Simulation summary

G0W0 from r2SCAN gives α-Mg3N2 a calculated G0W0 band gap used for the scissor correction of the spectrum of 3.32 eV and a one-shot GW band gap of 3.32 eV. When it is measured, the band gap is 2.8 eV (anti-bixbyite).
DFT (r2SCAN) gives Ca3Cu2Zn2Sb4 in P-3m1 a formation energy of -0.7 eV atom⁻¹.
HSEsol, of the electrons alone, at long wavelengths gives Tc2GaAlSi2 in C2 a Δn of 0.840 and a real part of the refractive index of 4.541.
HSE06 with spin-orbit coupling gives Rb2ZrAs2 in Ibam a calculated energy gap of 1.2 eV.
DFT (r2SCAN) predicts that CaHfB2O6 in R-3 has a cell volume per atom of 11 Å^3/atom.
r2SCAN+U predicts that samarium manganese oxide (Sm2Mn2O7) in Fd-3m has a bulk modulus K of 198 GPa.
phonons alone in r2SCAN, at 300 K gives calcium tantalum nitride (CaTaN2) in R-3m a r2SCAN electron mean free path at 300 K of 1.9 nm.
vdW-DF-cx predicts that Y2SnSbTe3 in R3m has a mass density of 5.92 g/cm3, an energy relative to competing phases of 173 meV atom⁻¹ and an electronic DOS g(EF) of 0.50 per eV per atom.
DFT (r2SCAN) predicts that iron aluminum silicide (Fe4AlSi3) in Im-3m has a magnetic moment of 0.0 Bohr magnetons per atom.
r2SCAN+U predicts that lithium vanadium oxide (Li2VO3) in Cc has a maximum local magnetic moment of 0.79 Bohr magnetons, a saturation magnetisation μ_0M_s of 0.23 T and an energetic preference for ferromagnetism over the lowest-lying alternative ordering of 5 meV per magnetic atom.
r2SCAN+U gives titanium tungsten oxide (TiW3O8) in P63mc a modulus of rigidity of 93 GPa and a Young's modulus of elasticity of 236 GPa.
DFT (r2SCAN) predicts that titanium gallium germanide (Ti2GaGe3) in C2 has a modulus of rigidity of 82 GPa and a Young's modulus of elasticity of 199 GPa.
DFT (r2SCAN) predicts that Ga12Zn5O2N14 in Pm has a mass density of 5.79 g/cm3, an energy relative to competing phases of 36 meV atom⁻¹ and a cohesive energy of 4.10 eV atom⁻¹.
the Boltzmann equation for a metal (on r2SCAN's electron-phonon coupling, with PBEsol's spin-orbit correction) predicts that lutetium bismuth oxide (LuBiO2) in R-3m has an electronic mean free path ℓ at T = 300 K from r²SCAN, with any spin–orbit coupling correction included of 5.7 nm, a r2SCAN electron-phonon resistivity at 300 K, SOC-corrected where applicable of 54.09 micro-ohm cm, a r2SCAN square-wire resistivity ρ (w = 8 nm, T = 300 K, any SOC correction included) of 46.9 micro-ohm cm, a Drude relaxation time at 300 K (r2SCAN, with any spin-orbit correction) of 3.5 fs, a ratio of the largest to the smallest principal resistivity of 43.71 and an electron-phonon resistivity at 300 K along the direction of highest conductivity of 36.47 micro-ohm cm.
r2SCAN+rVV10 predicts that rock-salt ZrAs has a formation energy of -1.3 eV atom⁻¹.
DFT (r2SCAN) predicts that molybdenum manganese boride (Mo2MnB2) in P4/mbm has a cell volume per atom of 11 Å^3/atom.
HSE06 with spin-orbit coupling, on the junction's k-mesh gives BeAg2SiSe4 in I-4 (donors: 10, acceptors: 10, bias: 0.3) a calculated bandgap of the junction crystal including SOC of 2.39 eV.
DFT (r2SCAN) gives the (1 0 1) face of bismuth titanium fluoride (Bi8TiF6) in P4/nmm an E_vac − E_VBM of 4.9 eV.
r2SCAN+U gives copper scandium oxide (CuSc3O5) in C2/c a bulk modulus K of 166 GPa.
DFT (r2SCAN) predicts that hafnium titanium oxide (Hf7TiO16) in P-42m has a cell volume per atom of 11 Å^3/atom.
r2SCAN+rVV10 predicts that CsDySb2Te5 in Pnma has a formation energy of -0.8 eV atom⁻¹.
DFT (r2SCAN) predicts that the (10-11) face of Rh-Sn-Bi compound Rh3Sn2Bi in P-62m has a surface energy of 1.2 J m-2.
r2SCAN+rVV10 with the gap of HSE06, with independent particles predicts that Li2CdTe2 in P3m1 has a maximum principal long-wavelength index of refraction of 2.61 and an effective single-oscillator energy of 4.8 eV.
r2SCAN+U predicts that Al2Ni2Ge2O9 (10-14) in P-3c1 has a surface energy of 1.6 J m-2.
DFT (r2SCAN) predicts that Sc2Nb2N in P4/nmm has a magnetic moment of 0.0 Bohr magnetons per atom.
r2SCAN+rVV10 predicts that hafnium tantalum arsenide (HfTa4As5) in I41 has a mass density of 12.04 g/cm3, an energy relative to competing phases of 35 meV atom⁻¹, a cohesive energy of 6.24 eV atom⁻¹ and an electronic DOS g(EF) of 0.37 per eV per atom.
DFT (r2SCAN) gives magnesium titanium oxide (Mg4Ti3O10) in P-1 a modulus of rigidity of 96 GPa and a Young's modulus of elasticity of 244 GPa.
hybrid DFT (HSE06) predicts that gallium aluminum nitride (GaAl4N5) in R3m has a calculated energy gap of 4.7 eV.
Boltzmann equation in r2SCAN gives CdBeGe2P4 in I-4 an off-diagonal share of the lattice thermal conductivity at 300 K from r2SCAN Boltzmann transport of 0.28 %, a ratio of largest to smallest principal lattice thermal conductivity at 300 K from the phonon Boltzmann equation at the r²SCAN level of 1.22, a lowest principal lattice thermal conductivity at 300 K from the phonon Boltzmann equation with r2SCAN force constants of 17.59 W/mK, a mean ratio of phonon line width to phonon frequency at 300 K (DFT-BTE, r2SCAN) of 0.47 % and a BTE-calculated mean phonon thermal conductivity κph at 300 K using the r²SCAN functional of 20.17 W/mK.
DFT (r2SCAN) predicts that the Ba-Ca-Ag compound BaCaAg4 in P6/mmm has a formation energy of -0.3 eV atom⁻¹.
DFT (r2SCAN) gives MgSiBP3 in Cc a bulk modulus K of 101 GPa.
DFT (r2SCAN) gives cobalt nickel arsenide (CoNiAs4) in P21/c a formation energy of -0.3 eV atom⁻¹.